Al2LaO6Y (Imm2), uniaxial strain ε = -0.8% along [100] | PBEsol | electron effective mass 0.78 electron masses
AlO8RbSe2 (P-3m1), pressure: 4 GPa | HSE06 | theoretical smallest direct gap 5.283 eV